Simulation summary

| Crystal | Symmetry | Method | Remark | Formation energy [eV/atom] |
|---|---|---|---|---|
| orthorhombic BiAlO3 | Imma | SevenNet-0 (machine-learned potential) | - | -2.10 |
| Ga2SeS | P-6m2 | PBE+D3(BJ) | - | -0.63 |
| trigonal InGa2Sb3 | P3m1 | GGA-PBEsol | - | -0.09 |
| rhombohedral TaGe | R-3m | MACE-MPA-0 (machine-learned potential) | doubtful: it includes the strain energy of another functional's geometry | 0.44 |
| rhombohedral TiWCo4 | R-3m | WC | doubtful: it includes the strain energy of another functional's geometry | -0.16 |
| orthorhombic PbSiCSn | Pmm2 | GGA-PBEsol | - | 0.40 |
| monoclinic Mg2YNbO6 | Cc | GGA-PBE | - | -2.89 |
| tetragonal Cu2Cd3Sn3O8 | P4mm | r2SCAN+D3(BJ) | doubtful: it includes the strain energy of another functional's geometry | -0.99 |
| tetragonal LaPtSi | I4_1md | LDA | - | -1.15 |
| monoclinic Li2AgAl3O6 | C2/m | GGA-PBE | - | -2.35 |
| orthorhombic Fe2RhPt3Ni2 | Cmmm | GGA-PBEsol | - | -0.15 |
| NbMoS2Se2 | P-6m2 | PBE+D3(BJ) | - | -0.93 |
| tetragonal Pb2HfZrO6 | P4/mmm | r²SCAN | - | -2.77 |
| Tl2MgZnH6 | Fm-3m | GGA-PBEsol | - | 0.16 |
| rhombohedral ordered In0.2Ga0.8P | R3m | PET-OMat-S (machine-learned potential) | - | -0.36 |
| hexagonal CdIn2SnO6 | P-6m2 | r2SCAN+rVV10 | - | -1.55 |